DFT results

Ba2ZnIrO6 in Fm-3m by DFT (r2SCAN) => atomic volume 13 Å³/atom
NaCdIr2O6 in C2/m by DFT (r2SCAN) => atomic volume 14 Å³/atom
NiS3 in P4/nmm by DFT (PBE) => atomic volume 31 Å³/atom
ThMnCuSi2 in P42/mmc by DFT (PBE) => atomic volume 17 Å³/atom